We ran rVV10 on trigonal Be5Cd3S4Se4 [P3m1, No. 156] and found that its orientationally averaged effective hole mass (harmonic average) is 0.351 m₀.
When Ca2CdPSb [Cmc21] (+1% uniaxial strain along [100], other dimensions held) is calculated with r²SCAN (remark: doubtful), the electron effective mass is 0.20 m₀.
We ran GW (G₀W₀@HSE06) on tetragonal LaNaO2 [I4_1/amd, No. 141] and found that its computed VBM–CBM gap is 5.27 eV.
We ran HSE06 on Sc2S2Te [Immm] and found that its mean atomic volume is 25.1 A^3/atom.